{"formula": "LuSi2NbO8", "sg": "I-4m2", "case": "gallium at the silicon position (site 2 of 2), 1 in every 6 substituted", "xc": "PBEsol", "remark": "doubtful", "net spin magnetic moment per cell [μB]": 0.326, "highest spin moment of any atom [μB]": 0.024}
{"formula": "antimony telluride", "sg": "R-3m", "case": "2D sheet, 3 ML", "xc": "MACE-MPA-0+D3(BJ) (machine-learned potential)", "cleaving energy [J m-2]": 0.51}